crystal; case; theory; remark; result
TaCl5 adsorption complex on an isolated two-dimensional WS2 single layer; coverage 0.72 per nm², intact; r2SCAN+rVV10; -; "adsorption-induced deformation energy of the surface 0.00 eV; ΔE_def of the adsorbate 0.00 eV; interaction energy between the distorted adsorbate and distorted surface -0.45 eV; adsorption energy contribution from nonlocal vdW correlation -0.36 eV; change in vibrational zero-point energy (ZPE) due to adsorption 0.01 eV; ω_max of the adsorbate (harmonic) 409 1/cm"
SiH2(NEt2)2 adsorbed on bare GaN(10-10); coverage 0.55 per nm², intact; r2SCAN+rVV10; partly dissociated, with a bond stretched by over 18%; "adsorption-induced deformation energy of the surface 0.96 eV; ΔE_def of the adsorbate 4.70 eV; interaction energy between the distorted adsorbate and distorted surface -9.50 eV; adsorption energy contribution from nonlocal vdW correlation -0.89 eV"
SiMe3(NHSiMe3) adsorbed on hydroxylated bixbyite In2O3(111), with 3.4 bridging OH per nm²; coverage 0.56 per nm², intact; r2SCAN+rVV10; -; "adsorption-induced deformation energy of the surface 0.02 eV; ΔE_def of the adsorbate 0.07 eV; interaction energy between the distorted adsorbate and distorted surface -1.11 eV; adsorption energy contribution from nonlocal vdW correlation -0.53 eV"
TaCl5/hydroxylated wz-ZnO(0001) with a bridging OH coverage of 5.6 nm⁻²; coverage 0.92 per nm², intact; r2SCAN+rVV10; "the slab has an unscreened polarization field; at best metastable, as a reacted form is lower in r2SCAN+rVV10; a bond of the surface opens"; "adsorption-induced deformation energy of the surface 3.10 eV; ΔE_def of the adsorbate 2.21 eV; interaction energy between the distorted adsorbate and distorted surface -9.46 eV; adsorption energy contribution from nonlocal vdW correlation -0.50 eV; change in vibrational zero-point energy (ZPE) due to adsorption 0.02 eV; ω_max of the adsorbate (harmonic) 370 1/cm"
SiH2Cl2 at the mono-H-terminated Ge(111) surface, one H per topmost Ge; coverage 0.80 per nm², intact; r2SCAN+rVV10; -; "adsorption-induced deformation energy of the surface 0.00 eV; ΔE_def of the adsorbate 0.00 eV; interaction energy between the distorted adsorbate and distorted surface -0.23 eV; adsorption energy contribution from nonlocal vdW correlation -0.18 eV; change in vibrational zero-point energy (ZPE) due to adsorption 0.01 eV; ω_max of the adsorbate (harmonic) 2277 1/cm"
Si(OEt)4 adsorbed on bare monoclinic HfO2(001); coverage 0.95 per nm², intact; r2SCAN+rVV10; "partly dissociated, with a bond stretched by over 18%; the surface is metastable, as it has a lower form; at best metastable, as a reacted form is lower in r2SCAN+rVV10"; "adsorption-induced deformation energy of the surface 1.43 eV; ΔE_def of the adsorbate 4.11 eV; interaction energy between the distorted adsorbate and distorted surface -9.12 eV; adsorption energy contribution from nonlocal vdW correlation -1.05 eV"
N2O on fluorinated TiO2(101) (anatase) carrying 5.2 terminal F and 5.2 bridging F per square nanometre; coverage 0.86 per nm², intact; r2SCAN+rVV10; -; "adsorption-induced deformation energy of the surface 0.01 eV; ΔE_def of the adsorbate 0.00 eV; interaction energy between the distorted adsorbate and distorted surface -0.25 eV; adsorption energy contribution from nonlocal vdW correlation -0.14 eV; change in vibrational zero-point energy (ZPE) due to adsorption 0.02 eV; ω_max of the adsorbate (harmonic) 2342 1/cm"